First-principles data

compound & system & functional & remark & lower limit of log10 of the uptake rate on Pt(111) over that on SiOCH (150 °C) & lower limit of log10 of the uptake rate on Pt(111) over that on SiOCH (250 °C) & lower limit of log10 of the uptake rate on Pt(111) over that on SiOCH (350 °C) & upper limit of log10 of the uptake rate on Pt(111) over that on SiOCH (150 °C) & upper limit of log10 of the uptake rate on Pt(111) over that on SiOCH (250 °C) & upper limit of log10 of the uptake rate on Pt(111) over that on SiOCH (350 °C) \\
\hline
bare Pt(111) versus methylated amorphous SiO$_2$ (a model of SiOCH), with 2.8 Si-CH$_3$ and 1.4 OH per nm² & initial uptake of tricarbonyl(trimethylenemethane)ruthenium after the inhibitor bis(dimethylamino)dimethylsilane (100 Pa; a full layer wherever it stays), gas-phase precursor at a pressure of 10 Pa & transition-state theory on optB88-vdW//r²SCAN+rVV10 (no better than guessing on published processes) & r2SCAN+rVV10 missed its lab check on sticking probabilities; first steps on ideal surfaces, not a film's selectivity; one patch of a glass that a learned potential made; the limits are for a further step that takes 1 s or no time; the slab may have a lower form; this approach missed its lab check on selectivity; uptake on Pt(111) may be too high; uptake on SiOCH may be too high & 17.2 & 14.8 & 13.1 & 19.5 & 16.7 & 14.7 \\